DFT results

Formula  Symmetry  Case  Functional  Energy relative to the unstrained cell [meV/atom]  Mean in-plane stress, positive in tension [GPa]
InGaSeTe  No. 160  biaxial ε_∥ = -1.5%, (0001) plane  DFT-LDA  3.675  -1.425